compound	symmetry	case	theory	remark	result
cubic Mg2AuSn	F-43m	-	DFT-PBEsol	-	density of states within about 0.2 eV of the Fermi energy 0.493 states/eV per atom; average vF 9.577 10⁵ m/s
tetragonal Sr2HfNbO6	P4/mmm	uniaxial [110] strain of +2.25%	DFT (LDA)	-	density of states within about 0.2 eV of the Fermi energy 0.245 states/eV per atom; E_strain 6.622 meV per atom; uniaxial tensile stress (negative in compression) 7.181 GPa
trigonal Na2CoNiO4	P-3m1	-	PW91	-	density of states within about 0.2 eV of the Fermi energy 0.339 states/eV per atom; spin polarization near EF 86.66 %; largest atomic spin magnetic moment 0.790 Bohr magnetons
Ti3VAl2C2	P3m1	+2% biaxial strain in the (0001) plane, other dimensions held	DFT (LDA)	-	density of states within about 0.2 eV of the Fermi energy 0.474 states/eV per atom
orthorhombic PtNiGeSi	Pmc21	-	DFT-PBEsol	-	density of states within about 0.2 eV of the Fermi energy 0.241 states/eV per atom
trigonal CuBiS2	P3m1	-	DFT (r2SCAN)	-	density of states within about 0.2 eV of the Fermi energy 0.521 states/eV per atom; average vF 3.480 10⁵ m/s
tetragonal Pb2BiNbO6	P4/mmm	-	DFT-PBE	-	density of states within about 0.2 eV of the Fermi energy 0.184 states/eV per atom
TiVO4	I-4m2	on the lattice of TiNbO4	DFT-PBEsol	-	density of states within about 0.2 eV of the Fermi energy 0.615 states/eV per atom; spin polarization near EF 98.69 %; largest atomic spin magnetic moment 1.011 Bohr magnetons
tetragonal Zr2W3N5	I4/mmm	-	DFT-PBEsol	-	density of states within about 0.2 eV of the Fermi energy 0.550 states/eV per atom
trigonal WSnTe4	P3m1	-	LDA+SOC	-	density of states within about 0.2 eV of the Fermi energy 0.745 states/eV per atom
palladium	-	-	DFT (r2SCAN)	-	density of states within about 0.2 eV of the Fermi energy 2.076 states/eV per atom; average vF 2.879 10⁵ m/s
hexagonal Ta2V3C5	P-6m2	keeping the Ta2Nb3C5 lattice	vdW-DF-cx	-	density of states within about 0.2 eV of the Fermi energy 0.762 states/eV per atom; spin polarization near EF 1.56 %; largest atomic spin magnetic moment 0.799 Bohr magnetons
monoclinic Co2NiSn2S2	C2/m	uniaxial [001] strain of -1%	DFT-PBEsol	-	density of states within about 0.2 eV of the Fermi energy 0.754 states/eV per atom; E_strain 0.706 meV per atom; uniaxial tensile stress (negative in compression) -1.508 GPa
trigonal ordered Ga0.5Al0.5Bi	P3m1	-	rSCAN	doubtful: the k-mesh, or the interpolation on it, may be too coarse	density of states within about 0.2 eV of the Fermi energy 0.019 states/eV per atom
rhombohedral CdMnO2	R-3m	-	DFT-PBE	not the ground state; doubtful	density of states within about 0.2 eV of the Fermi energy 0.162 states/eV per atom; spin polarization near EF 84.33 %
tetragonal RhCuAl2	P4/mmm	+1% (001) biaxial strain	DFT-PBE	-	density of states within about 0.2 eV of the Fermi energy 0.336 states/eV per atom; average vF 6.509 10⁵ m/s; E_strain 1.362 meV per atom; average in-plane stress (tensile positive) 1.594 GPa